We ran r2SCAN+rVV10 on a shorted capacitor of tetragonal (P4mm) KNbO3 (001) between V(001) electrodes (17 cation planes thick, ending in NbO2, bcc V strained to fit the film, abrupt single-domain model) (remark: not checked against measurements) and found that its average out-of-plane polar cation–anion displacement in the bulk is 0.14 Å.

When a shorted capacitor of wurtzite ZnO (0001) between N-ended TaN(111) electrodes (8 cation planes thick, rock-salt TaN strained to fit the film, abrupt single-domain model) is calculated with r2SCAN+rVV10 (remark: not checked against measurements), the average out-of-plane polar cation–anion displacement in the bulk is 0.63 Å.

When a shorted capacitor of polar (Pca21) ZrO2 (001) between C-ended TaC(111) electrodes (8 cation planes thick, rock-salt TaC strained to fit the film, abrupt single-domain model, polarization counted from cubic fluorite) is calculated with r2SCAN+rVV10 (remark: not checked against measurements), the average out-of-plane polar cation–anion displacement in the bulk is 0.29 Å.

We ran r2SCAN+rVV10 on a short-circuited VN(111)/AlN(0001)/VN(111) capacitor with a wurtzite film and V-terminated electrodes (8 cation planes thick, rock-salt VN strained to fit the film, abrupt single-domain model) (remark: not checked against measurements) and found that its average out-of-plane polar cation–anion displacement in the bulk is 0.59 Å.